DFT results

DFT-PBEsol run on Ba2NiF6, thin (0001)-oriented layer, approximately 9 Å thick, indexed in the unit cell of the ordered structure finished: largest single-site spin moment (m_max) = 1.664 μ_B
DFT-PBEsol run on HfZr2 in P6/mmm, (11-20) face, 9.9-Å-thick slab finished: surface energy per unit area = 1.93 J m⁻²
mBEEF run on VRuNiGa in I-4m2 finished: calculated Eg = 0.00 eV
DFT-HSE06 run on Si7C2Ge5 in C2 finished: calculated widest band gap in the vicinity of the Fermi level = 1.024 eV, calculated energy separation between the highest filled and lowest empty states = 1.024 eV
DFT-PBEsol run on Ca2AsH in P4/nmm finished: atomic volume = 19.3 Å³ per atom
DFT-PBEsol run on Ti4Cu3Ag3 in Amm2 (remark: not the ground state) finished: atomic volume = 15.1 Å³ per atom
DFT-PBEsol run on Ca2BiSb in R3m, (11-20) face, 7.3-Å-thick slab finished: mean density of states in a window of roughly ±0.2 eV centred on EF = 0.651 states/eV per atom
HSEsol run on LiAlSe2 in Pna2_1, (0 1 0) face, 16.5-Å-thick slab finished: VBM depth below vacuum = 6.90 eV
DFT-r2SCAN run on Ga5As4Sb in I-4, neutral antimony interstitial, supercell of 40 atoms finished: displacement d_max of the most displaced host atom = 1.512 Å
r2SCAN+rVV10 run on NiBi2F8 in C2/m, 2D sheet, 2 monolayers (remark: not the ground state) finished: net magnetization = 0.18 μB/atom
DFT (LDA) run on Ag2AuSn4 in C2/m finished: mean density of states in a window of roughly ±0.4 eV centred on EF = 0.409 states/eV per atom
DFT-HSE06 run on Lu5Sn3O in Fmmm, neutral vacancy on the lutetium sublattice (site 1 of 3), supercell of 36 atoms finished: mean density of states in a window of roughly ±0.4 eV centred on EF = 0.345 states/eV per atom
DFT-HSE06 run on Cu2GeSeTe2 in Imm2, (1 0 0) face, 8.5-Å-thick slab (remark: doubtful: it includes the strain energy of another functional's geometry) finished: surface energy per unit area = 0.32 J m⁻²
DFT-r2SCAN run on MnP-type RhSb, (0 0 1) face, 15.8-Å-thick slab finished: surface energy per unit area = 1.00 J m⁻²
r2SCAN+rVV10 run on In5Ga2P4As3 in Cm finished: calculated widest band gap in the vicinity of the Fermi level = 0.289 eV, calculated energy separation between the highest filled and lowest empty states = 0.289 eV
r2SCAN-L run on VMoO5 in P4/n, lanthanum replacing molybdenum, 1-in-4 replacement finished: mean density of states in a window of roughly ±0.4 eV centred on EF = 0.170 states/eV per atom, spin polarisation of the electronic states near the Fermi level = 32.06 %, net spin magnetization integrated over the cell = 0.834 μ_B, largest single-site spin moment (m_max) = 0.155 μ_B